Computed values

Bi substituting for Ge in Ga2Ge2O7 (space group P21/c) (1 in 8) was studied in PBEsol, where its net spin moment of the cell equals 1 μB and its largest spin moment on one atom equals 0.226 μB.
PtNi3Si4 (space group P21/m, No. 11) was studied in HSE06 (remark: doubtful: it includes the strain energy of another functional's geometry), where its energy of formation equals -0.6 eV/atom.
Neutral Pt_Sn (9-fold site) in BaPtSn3 (space group I4mm, No. 107) (25-atom simulation cell, with respect to the elemental phases) was studied in r²SCAN, where its defect formation energy equals -0.2 eV.
Within PBEsol, CeRh3B2 (space group P6/mmm) is found to have a density of states within about 0.4 eV of the Fermi level of 1.086 states/eV per atom, a spin polarisation near the Fermi level of 35.96 % and a largest spin moment on one atom of 0.519 μB. When it is measured, the ordered moment is 0.56 μB (CeCo3B2 type, for Ce, localized Ce 4f contribution only, polarized neutron diffraction).
Within LDA, the (11-20) UCuGe surface (space group P-6m2, No. 187) (film thickness 6.1 Å) is found to have a density of states within about 0.2 eV of the Fermi level of 2.840 states/eV per atom, a spin polarisation near the Fermi level of 74.38 % and a largest spin moment on one atom of 2.108 μB.
Within r2SCAN+D3(BJ)-ATM, Se_Br in TaCl3Br (space group Immm, No. 71) (on 1 of 8 sublattice sites) is found to have a net spin moment of the cell of 1 μB and a largest spin moment on one atom of 0.291 μB.
Within MACE-MPA-0 (machine-learned potential), RhPt2Zn (space group R-3m) (remark: without LO-TO splitting) is found to have a top optical phonon of 216 cm-1.
Ti_Nb in LiSc2NbO6 (space group R3, No. 146) (on 1 of 4 sublattice sites) was studied in BEEF-vdW (remark: doubtful: differences from other cells or methods may come from unequal k-meshes, smearings or other settings), where its largest spin moment on one atom equals 0.229 μB.
Within PBEsol+DMFT, hcp cobalt is found to have a largest lasting moment of a d shell in the paramagnet of 0.677 μB and a largest instantaneous moment of a d shell of 1.597 μB.
Cd3Hg2S2Te3 (space group R3m, No. 160) was studied in r²SCAN, where its energy of formation equals -0.4 eV/atom.
Within LDA, neutral H_i in Cs2RuCl2Br4 (space group I4/mmm, No. 139) (36-atom simulation cell, with respect to the elemental phases) (remark: doubtful: it includes the strain energy of another functional's geometry) is found to have a defect formation energy of -0.2 eV.
the (110) RuCo4Ni3 surface (space group Pmm2, No. 25) (film thickness 8.1 Å) was studied in PBEsol, where its work function equals 5.2 eV.